Computed values

We ran r²SCAN+U on CrHfKO4 (Pm, #6) and found that its largest atomic moment is 2.47 μB, its magnetisation is 0.00 T and its lead of parallel spins over the best other order is -1.5 meV per magnetic atom.

When Co3NiV (Cm, #8) (double counting: fixed, kelvin: 600) is calculated with PBEsol+DMFT at 600 K with a fixed double counting, paramagnetic, the paramagnet's gap by DMFT is 0.0 eV, the mass enhancement by DMFT is 1.7, the electronic heat capacity coefficient γ by DMFT, per formula unit is 40.2 mJ/(mol K²), the paramagnet's largest lasting local moment along one axis by DMFT is 0.5 μB and the largest instantaneous local moment along one axis by DMFT is 1.88 μB.

We ran HSEsol on Cs3Sb7 (R3, #146) and found that its volume is 49.8 Å³/atom.

We ran HSE on InAlSb2 (P-4m2) and found that its calculated band gap is 1.26 eV.